C8H4N8 (#4) | r2SCAN+rVV10 | mean Bader charge on carbon atoms 0.26 e | mean Bader charge on hydrogen atoms 0.10 e | mean Bader charge on nitrogen atoms -0.31 e